Relaxed structures from a DFT study of Cr on Al's site at the threading screw (c-type) dislocation in AlN (P63mc)

They can include metastable forms and reference structures, such as a clean host or a free molecule. Learned potentials proposed many of the starting structures, and made any amorphous part.

The defect in the dipole's cell (Al335CrN336, charge +1, net moment 2 μB), relaxed in r2SCAN:
672
Lattice="17.0646 -18.8737 2.4891 20.2065 18.8737 -2.4891 0 0 9.9566" pbc="T T T"
N 26.645 11.689 -1.415
N 17.377 11.673 -1.315
N 15.832 14.336 -1.282
N 20.461 11.692 -1.195
N 23.553 11.699 -1.231
N 18.908 14.403 -1.075
Al 14.23 9.88 -1.016
N 22.007 14.405 -1.036
Al 26.67 9.889 -0.873
Al 15.802 7.217 -0.823
Al 25.107 7.206 -0.752
Al 17.353 9.876 -0.758
Al 15.796 12.531 -0.808
N 20.448 17.107 -0.774
Al 23.56 9.894 -0.689
Al 25.121 12.583 -0.67
Al 17.347 4.501 -0.561
Al 18.901 7.186 -0.648
Al 22.006 7.191 -0.625
Al 20.455 9.884 -0.649
Al 18.903 12.577 -0.607
Al 22.011 12.584 -0.564
Al 20.451 4.495 -0.475
Al 23.56 4.497 -0.533
Al 17.343 15.26 -0.477
Al 20.458 15.274 -0.37
Al 22.003 1.806 -0.238
N 34.331 1.803 -0.215
N 4.911 4.509 -0.103
Al 1.798 0.886 0.104
Al 4.897 0.886 0.097
N 7.979 4.618 0.097
Al 14.117 -0.922 0.195
Al 26.512 -0.926 0.247
Al 35.947 0.881 0.163
N 31.028 1.754 0.198
N 9.334 2.077 0.174
N 32.82 4.499 0.235
Al 7.94 0.93 0.252
Al 32.76 0.891 0.329
N 9.599 7.21 0.401
Al 15.768 -3.579 0.49
Al 25.068 -3.603 0.504
Al 6.454 3.599 0.484
N 11.158 9.899 0.544
N 11.068 -4.498 0.601
N 11.159 4.505 0.587
N 29.769 -4.519 0.69
Cr 29.541 -1.539 0.698
Al 11.064 1.502 0.673
N 29.695 4.529 0.676
Al 12.667 -3.525 0.824
Al 7.979 6.351 0.808
N 12.71 7.206 0.76
Al 26.594 -6.358 0.886
Al 28.054 -3.794 0.943
Al 31.292 3.584 0.935
Al 9.448 3.774 0.883
N 28.183 7.207 0.879
N 14.258 9.902 0.885
N 12.875 1.962 1.035
N 26.631 9.886 1.027
N 7.98 -4.481 1.059
N 26.585 4.541 1.106
N 14.282 4.553 1.094
N 15.817 7.21 1.078
N 25.069 7.209 1.144
N 17.364 9.894 1.14
N 15.812 12.59 1.088
Al 11.134 -6.28 1.181
N 31.417 -1.92 1.218
N 9.563 -1.731 1.225
N 28.096 1.9 1.238
Al 11.118 6.303 1.166
N 23.537 9.904 1.211
N 25.091 12.601 1.232
Al 9.575 -8.983 1.322
Al 29.734 -6.316 1.28
N 17.347 4.472 1.339
Al 29.778 6.312 1.286
N 18.902 7.18 1.252
N 21.992 7.186 1.277
Al 12.672 8.995 1.32
N 20.45 9.894 1.252
N 18.908 12.603 1.292
N 21.998 12.605 1.335
N 4.902 -4.472 1.353
N 20.442 4.471 1.427
N 23.535 4.479 1.369
N 17.359 15.305 1.418
Al 9.567 -3.612 1.513
N 6.429 -1.771 1.533
N 25.07 1.775 1.545
Al 28.221 8.997 1.468
Al 14.221 11.683 1.487
N 20.453 15.303 1.529
Al 8.019 -6.294 1.554
N 15.771 1.747 1.574
Al 12.705 3.681 1.557
Al 28.171 3.73 1.585
Al 14.236 6.341 1.575
Al 26.644 6.337 1.638
Al 15.788 9.001 1.626
Al 31.309 -3.682 1.658
N 3.349 -1.767 1.68
N 34.392 -1.756 1.677
Al 29.642 1.094 1.742
N 18.881 1.766 1.661
N 21.987 1.768 1.664
Al 25.1 8.998 1.719
Al 26.654 11.66 1.669
Al 17.335 6.292 1.811
Al 18.897 8.982 1.803
Al 22.002 8.989 1.835
Al 17.349 11.674 1.762
Al 23.556 11.688 1.848
Al 15.795 14.349 1.776
Al 6.471 -3.605 1.921
Al 15.773 3.604 1.91
Al 25.099 3.613 1.944
Al 20.445 6.289 1.908
Al 23.549 6.297 1.854
Al 20.453 11.681 1.881
N 17.302 -0.932 1.983
N 20.419 -0.926 1.968
N 23.511 -0.931 1.995
N 29.172 -0.623 2.03
N 1.794 0.925 2.005
N 4.899 0.933 2.003
Al 18.9 14.372 2.002
Al 22.008 14.378 2.041
Al 3.362 -3.598 2.086
N 14.095 -0.977 2.115
N 26.52 -0.942 2.1
N 7.946 0.945 2.117
N 35.946 0.928 2.056
Al 18.884 3.597 2.068
Al 21.993 3.598 2.077
Al 7.884 -0.882 2.227
Al 10.671 -0.711 2.206
Al 14.138 0.945 2.183
Al 26.574 0.897 2.206
N 32.766 0.958 2.229
N 18.861 -14.377 2.342
N 18.872 -3.613 2.252
N 21.986 -3.615 2.265
Al 32.786 -0.95 2.318
Al 4.896 -0.908 2.344
Al 17.317 0.908 2.329
Al 23.533 0.91 2.338
Al 20.456 17.067 2.299
N 15.734 -14.381 2.443
N 20.43 -6.297 2.433
N 15.753 -3.619 2.385
N 25.098 -3.621 2.41
Al 1.803 -0.908 2.392
Al 35.962 -0.911 2.403
Al 20.431 0.908 2.356
N 10.977 1.006 2.437
N 6.472 3.625 2.39
N 17.311 -11.691 2.522
N 20.424 -11.679 2.488
N 18.873 -8.991 2.52
N 17.319 -6.301 2.489
N 23.547 -6.303 2.528
N 23.523 -11.643 2.605
N 15.765 -9.003 2.635
N 21.981 -8.978 2.551
N 14.196 -11.681 2.702
N 25.104 -8.988 2.733
N 14.209 -6.338 2.691
N 12.638 -3.679 2.729
Al 15.741 -1.768 2.723
Al 18.866 -1.783 2.656
Al 21.966 -1.784 2.667
Al 3.353 1.784 2.685
N 9.552 3.701 2.742
N 8.025 6.331 2.707
N 26.658 -6.304 2.787
N 28.194 -3.623 2.798
Al 25.035 -1.785 2.779
Al 6.435 1.789 2.779
Al 34.41 1.769 2.823
N 31.305 3.7 2.819
Al 17.315 -15.294 2.892
Al 20.42 -15.293 2.863
N 12.644 -8.989 2.89
Al 20.427 -4.48 2.904
Al 18.875 -12.596 3.04
N 11.08 -11.672 3.005
Al 17.328 -4.48 2.962
Al 23.528 -4.486 2.986
Al 28.089 -1.761 3.041
Al 9.492 1.855 3.048
Al 4.908 4.488 2.972
Al 14.206 -15.295 3.075
Al 15.773 -12.595 3.147
Al 21.97 -12.585 3.083
Al 17.333 -9.898 3.148
Al 20.427 -9.887 3.108
Al 18.881 -7.185 3.068
Al 21.976 -7.178 3.092
N 11.086 -6.298 3.082
N 11.159 6.281 3.067
Al 23.516 -9.867 3.222
N 9.536 -8.983 3.22
Al 15.791 -7.204 3.193
N 29.782 -6.259 3.181
Al 14.243 -4.536 3.174
Al 7.976 4.526 3.228
N 29.743 6.312 3.186
N 12.711 8.976 3.22
Al 14.23 -9.888 3.331
Al 25.074 -7.19 3.273
Al 26.607 -4.494 3.272
Al 12.727 -1.956 3.315
Al 32.904 4.547 3.285
Al 12.67 -12.579 3.396
N 9.424 -3.72 3.383
Al 31.439 1.967 3.395
N 28.104 3.748 3.45
N 28.193 8.997 3.368
N 14.267 11.676 3.384
Al 26.634 -9.875 3.474
Al 12.681 -7.196 3.479
N 7.958 -6.324 3.455
N 12.672 3.526 3.454
N 14.251 6.274 3.469
N 26.611 6.337 3.537
Al 9.566 7.195 3.471
N 15.811 8.977 3.524
Al 11.125 -9.884 3.628
Al 28.186 -7.182 3.586
N 31.333 -3.526 3.568
N 29.704 1.329 3.627
N 25.082 9.001 3.619
Al 11.124 9.889 3.623
N 26.636 11.676 3.569
Al 11.102 -4.508 3.667
Al 11.075 4.498 3.684
N 17.351 6.267 3.71
N 18.911 8.972 3.702
N 22 8.984 3.737
N 17.376 11.672 3.657
N 23.55 11.702 3.749
N 15.848 14.363 3.661
Al 9.569 -7.2 3.84
Al 29.71 -4.48 3.78
N 6.428 -3.572 3.83
N 10.964 -1.369 3.8
N 15.789 3.562 3.801
Al 29.774 4.528 3.764
N 20.449 6.27 3.808
N 23.538 6.278 3.756
Al 12.663 7.189 3.849
N 20.461 11.69 3.783
N 25.084 3.577 3.851
N 18.918 14.394 3.903
N 22.012 14.405 3.943
N 3.34 -3.569 3.986
N 18.89 3.571 3.966
N 21.989 3.57 3.977
Al 28.218 7.212 3.95
Al 14.227 9.878 3.964
N 7.903 -0.864 4.074
N 14.13 0.866 4.097
N 26.586 0.863 4.059
Al 28.022 2.009 4.127
Al 14.2 4.486 4.148
Al 26.662 9.883 4.11
Al 7.969 -4.589 4.176
Al 9.288 -2.05 4.207
N 4.88 -0.874 4.243
N 32.812 -0.871 4.233
N 17.315 0.876 4.221
N 23.539 0.878 4.239
Al 26.618 4.588 4.228
Al 15.778 7.186 4.154
Al 25.09 7.222 4.23
Al 17.346 9.87 4.217
Al 15.802 12.544 4.157
N 20.472 17.105 4.2
N 1.794 -0.877 4.29
N 35.962 -0.874 4.297
N 20.436 0.879 4.255
Al 12.464 1.765 4.254
Al 18.889 7.181 4.328
Al 20.45 9.882 4.329
Al 23.553 9.899 4.291
Al 25.12 12.586 4.309
Al 4.904 -4.499 4.432
Al 17.318 4.49 4.414
Al 23.546 4.5 4.446
Al 21.997 7.191 4.355
Al 18.905 12.571 4.372
Al 22.01 12.586 4.415
Al 20.438 4.493 4.503
Al 17.362 15.253 4.501
Al 31.356 -1.924 4.562
N 15.809 -1.824 4.618
N 18.9 -1.811 4.554
N 22.018 -1.81 4.567
N 3.378 1.811 4.585
Al 15.712 1.801 4.594
Al 20.466 15.273 4.607
Al 6.434 -1.805 4.67
N 25.169 -1.806 4.683
Al 34.406 -1.814 4.71
N 6.515 1.811 4.68
Al 18.869 1.804 4.73
Al 21.99 1.805 4.743
Al 25.104 1.805 4.657
N 34.453 1.82 4.719
N 17.31 -15.262 4.791
N 20.424 -15.261 4.764
N 20.449 -4.498 4.805
Al 3.351 -1.806 4.764
N 18.876 -12.578 4.94
N 17.336 -4.507 4.861
N 23.578 -4.497 4.89
N 28.414 -1.789 4.909
N 9.697 1.859 4.904
N 4.937 4.5 4.875
N 14.194 -15.26 4.968
N 15.761 -12.576 5.046
N 21.987 -12.568 4.984
N 17.33 -9.897 5.048
N 20.438 -9.882 5.009
N 18.887 -7.195 4.968
N 22.001 -7.184 4.994
Al 20.45 -0.885 5.046
N 23.547 -9.87 5.121
N 15.79 -7.227 5.092
N 14.269 -4.613 5.07
N 12.915 -2.073 5.147
Al 17.352 -0.883 5.055
Al 23.569 -0.879 5.075
Al 1.825 0.886 5.083
Al 4.936 0.883 5.086
Al 36.007 0.885 5.138
N 8.057 4.517 5.119
Al 17.315 -17.09 5.198
N 14.212 -9.877 5.23
N 25.12 -7.192 5.17
N 26.713 -4.495 5.16
Al 14.31 -0.926 5.221
Al 26.77 -0.897 5.172
Al 8.128 0.924 5.182
N 31.575 2.063 5.215
N 32.902 4.602 5.186
N 12.657 -12.535 5.287
Al 18.894 -3.579 5.33
Al 21.999 -3.579 5.342
Al 18.875 -14.393 5.42
N 26.672 -9.883 5.372
N 12.651 -7.202 5.381
Al 32.97 0.931 5.358
N 9.611 7.195 5.369
Al 15.776 -14.392 5.522
N 11.094 -9.881 5.528
N 28.243 -7.195 5.482
Al 20.438 -6.276 5.512
Al 15.796 -3.594 5.451
Al 25.11 -3.577 5.499
Al 6.478 3.581 5.478
N 11.159 9.881 5.522
Al 17.334 -11.695 5.6
Al 20.427 -11.686 5.566
Al 18.885 -8.985 5.597
Al 21.979 -8.974 5.631
Al 17.343 -6.285 5.563
Al 23.541 -6.277 5.609
N 11.09 -4.498 5.566
Al 29.87 1.418 5.59
N 11.18 4.501 5.578
Al 23.515 -11.667 5.692
Al 15.799 -9 5.715
N 9.539 -7.194 5.74
N 29.834 -4.495 5.67
Al 11.187 -1.496 5.65
N 29.761 4.511 5.669
N 12.707 7.189 5.746
Al 14.241 -11.668 5.778
Al 25.084 -8.983 5.81
Al 14.271 -6.345 5.784
Al 28.225 -3.515 5.842
Al 9.58 3.529 5.804
Al 8.018 6.294 5.778
Al 26.647 -6.286 5.854
Al 12.803 -3.768 5.857
N 28.192 7.211 5.851
N 14.262 9.88 5.863
Al 12.683 -8.988 5.969
N 9.375 -1.955 6.019
N 28.08 1.938 5.967
Al 31.442 3.737 5.984
N 14.27 4.484 6.03
N 26.645 9.904 6.009
Al 11.13 -11.667 6.09
Al 11.132 -6.296 6.146
N 7.967 -4.546 6.08
N 26.62 4.547 6.127
N 15.812 7.185 6.05
N 25.081 7.212 6.129
N 17.372 9.87 6.116
N 15.847 12.536 6.055
N 12.686 1.737 6.194
Al 11.115 6.282 6.157
N 18.906 7.174 6.229
N 20.456 9.89 6.231
N 23.544 9.907 6.191
N 25.104 12.611 6.208
Al 9.576 -8.984 6.298
Al 29.737 -6.288 6.266
N 4.902 -4.465 6.331
N 17.349 4.473 6.317
N 23.551 4.471 6.347
Al 29.784 6.313 6.253
N 21.999 7.183 6.256
Al 12.674 8.981 6.298
N 18.918 12.593 6.273
N 22.007 12.606 6.314
N 31.415 -1.824 6.401
N 20.451 4.469 6.405
Al 28.23 9.003 6.445
N 17.378 15.291 6.407
Al 9.546 -3.674 6.539
N 15.82 1.774 6.498
Al 12.682 3.616 6.485
Al 28.204 3.655 6.54
Al 14.231 6.295 6.528
Al 14.237 11.661 6.454
N 20.467 15.303 6.506
Al 8.013 -6.335 6.557
N 34.464 -1.779 6.611
N 6.479 -1.742 6.566
N 25.143 1.742 6.562
N 18.902 1.768 6.631
N 22.013 1.765 6.644
Al 26.661 6.341 6.625
Al 15.789 8.981 6.599
Al 26.679 11.692 6.646
Al 31.332 -3.701 6.664
N 3.368 -1.764 6.665
Al 25.111 9.007 6.698
Al 17.367 11.644 6.741
Al 17.338 6.29 6.789
Al 23.56 6.293 6.831
Al 18.905 8.973 6.782
Al 22.009 8.987 6.814
Al 23.569 11.693 6.826
Al 15.85 14.267 6.774
Al 6.478 -3.6 6.9
N 20.454 -0.926 6.946
Al 15.78 3.607 6.887
Al 25.121 3.601 6.917
Al 20.451 6.286 6.886
Al 20.463 11.678 6.861
N 17.35 -0.931 6.961
N 23.574 -0.933 6.968
N 1.819 0.926 6.984
N 4.942 0.934 6.982
N 35.984 0.928 7.043
Al 18.892 3.598 7.041
Al 18.919 14.365 6.981
Al 22.023 14.38 7.02
N 17.33 -17.061 7.098
Al 3.368 -3.596 7.069
N 26.782 -0.993 7.089
N 14.305 -0.94 7.086
N 8.151 0.98 7.103
Al 22.005 3.596 7.056
N 18.89 -3.613 7.231
N 22.005 -3.616 7.241
Al 8.114 -0.942 7.172
Al 30.164 -0.795 7.175
Al 11.574 0.722 7.177
Al 14.365 0.887 7.194
Al 26.769 0.937 7.151
N 32.933 0.92 7.223
N 18.88 -14.376 7.32
Al 4.935 -0.905 7.327
Al 33.009 -0.907 7.341
Al 17.356 0.91 7.302
Al 20.452 0.908 7.332
Al 23.571 0.908 7.312
Al 20.477 17.066 7.283
N 15.767 -14.366 7.421
N 20.439 -6.299 7.412
N 15.778 -3.621 7.357
N 25.124 -3.626 7.393
N 11.276 -0.995 7.411
Al 1.824 -0.907 7.372
Al 36.005 -0.911 7.384
N 29.955 0.918 7.353
N 6.492 3.62 7.374
N 17.324 -11.684 7.5
N 20.436 -11.683 7.467
N 18.881 -8.992 7.498
N 21.991 -8.988 7.53
N 17.33 -6.302 7.465
N 23.554 -6.304 7.508
N 23.547 -11.677 7.588
N 15.775 -8.992 7.615
Al 18.896 -1.783 7.636
Al 21.999 -1.785 7.64
N 14.222 -11.647 7.679
N 25.106 -9.004 7.706
N 14.227 -6.324 7.685
N 26.662 -6.344 7.743
N 12.698 -3.694 7.716
N 28.234 -3.701 7.738
Al 15.815 -1.785 7.744
Al 25.111 -1.776 7.713
Al 3.378 1.784 7.66
Al 6.506 1.771 7.714
N 9.608 3.683 7.709
N 8.037 6.338 7.67
Al 20.438 -15.294 7.841
Al 34.45 1.784 7.838
Al 17.336 -15.291 7.871
N 12.649 -8.978 7.869
Al 17.342 -4.484 7.937
Al 20.44 -4.481 7.882
N 31.323 3.621 7.871
Al 14.24 -15.275 8.033
Al 18.884 -12.595 8.019
N 11.094 -11.657 7.992
Al 18.888 -7.186 8.046
N 11.091 -6.273 8.047
Al 23.539 -4.484 7.968
Al 12.758 -1.849 8.018
Al 4.918 4.479 7.953
Al 15.785 -12.584 8.123
Al 21.982 -12.595 8.064
Al 17.339 -9.894 8.128
Al 20.432 -9.89 8.087
Al 21.982 -7.183 8.071
N 11.163 6.3 8.058
Al 23.525 -9.889 8.197
N 9.541 -8.965 8.199
Al 15.802 -7.198 8.181
Al 25.075 -7.208 8.242
N 29.783 -6.303 8.166
Al 14.273 -4.52 8.202
Al 26.623 -4.547 8.206
Al 31.312 1.775 8.153
Al 8.004 4.538 8.157
N 29.738 6.281 8.153
N 12.713 8.984 8.198
Al 14.241 -9.869 8.312
Al 28.074 -1.972 8.265
Al 9.52 1.96 8.297
Al 32.908 4.502 8.303
N 28.197 8.987 8.345
Al 12.708 -12.53 8.381
Al 26.634 -9.893 8.449
N 9.578 -3.518 8.437
N 12.824 3.724 8.356
N 14.291 6.328 8.429
N 14.267 11.672 8.356
Al 12.685 -7.185 8.453
N 7.998 -6.266 8.452
N 31.439 -3.738 8.52
N 28.18 3.547 8.455
N 26.641 6.297 8.521
Al 9.566 7.195 8.455
N 15.822 8.994 8.5
Al 11.128 -9.871 8.61
Al 28.184 -7.204 8.566
Al 11.146 4.51 8.643
N 25.094 8.992 8.595
Al 11.12 9.877 8.601
Al 11.175 -4.491 8.664
Al 29.787 4.5 8.74
N 17.364 6.277 8.692
N 23.549 6.273 8.731
N 18.916 8.975 8.683
N 22.005 8.983 8.714
Al 9.587 -7.181 8.831
Al 29.75 -4.527 8.753
N 6.46 -3.557 8.791
N 29.854 -1.417 8.797
N 11.282 1.376 8.776
N 15.82 3.576 8.797
N 25.094 3.562 8.814
N 20.457 6.272 8.786
Al 12.68 7.202 8.816
N 18.908 3.572 8.941
Al 28.228 7.201 8.937
N 3.359 -3.568 8.966
N 14.343 0.868 9.042
N 22.001 3.571 8.955
Al 8.051 -4.48 9.133
N 8.121 -0.861 9.087
N 26.687 0.839 9.083
Al 14.281 4.591 9.146
Al 9.791 -1.76 9.243
N 4.935 -0.872 9.22
N 32.94 -0.888 9.196
N 17.367 0.876 9.201
N 20.452 0.877 9.232
N 23.552 0.87 9.207
Al 12.96 2.054 9.18
Al 26.651 4.528 9.177
Al 31.543 -2.049 9.321
N 1.815 -0.878 9.27
N 35.986 -0.879 9.284
Al 28.167 1.895 9.342
Al 4.935 -4.487 9.407
N 18.863 -1.811 9.537
N 21.968 -1.817 9.538
Al 6.54 -1.797 9.586
N 15.728 -1.81 9.645
N 25.035 -1.835 9.604
N 3.345 1.812 9.559
N 6.438 1.827 9.61
Al 15.816 1.807 9.634
Al 25.119 1.806 9.603
N 20.435 -15.261 9.741
Al 3.385 -1.803 9.735
Al 34.451 -1.822 9.737
Al 18.9 1.807 9.716
N 17.32 -15.262 9.771
N 17.307 -4.501 9.84
N 20.427 -4.501 9.783
N 14.207 -15.261 9.938
N 18.876 -12.577 9.919
N 18.873 -7.193 9.948
N 23.538 -4.513 9.867
N 12.545 -1.855 9.876
N 15.76 -12.574 10.024
N 21.988 -12.576 9.963
N 17.32 -9.889 10.028
N 20.431 -9.885 9.987
N 21.984 -7.192 9.97
Al 17.309 -0.881 10.045
Al 20.418 -0.886 10.024
Al 23.499 -0.886 10.048
N 23.536 -9.883 10.095
N 15.763 -7.2 10.078
N 25.085 -7.235 10.142
N 26.599 -4.635 10.105
N 14.188 -4.515 10.093
N 27.854 -2.148 10.07
Al 17.335 -17.089 10.181
N 14.204 -9.881 10.212
N 12.653 -12.57 10.282
Al 18.872 -3.579 10.308
Al 21.973 -3.583 10.321
Al 18.882 -14.393 10.398
N 26.665 -9.89 10.351
N 12.636 -7.196 10.351
Al 15.779 -14.389 10.496
Al 20.427 -11.689 10.544
N 11.091 -9.888 10.508
N 28.221 -7.213 10.47
Al 17.329 -6.279 10.546
Al 20.426 -6.278 10.49
Al 17.331 -11.691 10.578
Al 18.879 -8.984 10.576
Al 21.972 -8.979 10.607
Al 23.523 -6.291 10.583
Al 23.517 -11.675 10.662
Al 15.785 -8.988 10.695
N 9.542 -7.189 10.727
Al 14.235 -11.678 10.762
Al 25.068 -9.006 10.788
Al 14.229 -6.293 10.756
Al 12.677 -8.983 10.947
Al 11.124 -11.68 11.063
N 17.287 -17.065 12.082
